Computed values

According to r2SCAN+rVV10, the band of the bend of OH bonded to In (mixed with the torsion of OH bonded to Si; Si-O stretch of OH bonded to In and Si; 2 modes per cell) at the reacting site before the step In-O-H* + HfCl4 → In-O-HfCl3* + HCl (earlier: InMe3 binds at O-H and loses Me as CH4, then H2O replaces the grafted group's Me with OH, releasing CH4 (twice)) on low-cristobalite SiO2(101) (single-silanol coverage: 4.9 nm⁻²) (slab model with a cell area of 1.6 nm²) (remark: not checked against measurements) has a surface-normal component of the infrared intensity per cell of 27 km/mol.